Simulation summary

Q: What does r2SCAN with HSE06 band edges give for substitutional F on the O site (F_{O}) in brannerite-type zinc metavanadate (4i site, fractional coordinates 0.35, 0, 0.89, growth regime where this defect forms most readily)?
A: The defect formation energy with EF halfway between the VBM and CBM is -0.16 eV.

Q: What does r2SCAN with HSE06 band edges give for substitutional Pd on the La site (PdLa) in hexagonal lanthanum sesquioxide in P-3m1 (under the most favorable growth conditions for the defect) (remark: further charges may be stable)?
A: The defect formation energy with EF halfway between the VBM and CBM is 0.97 eV.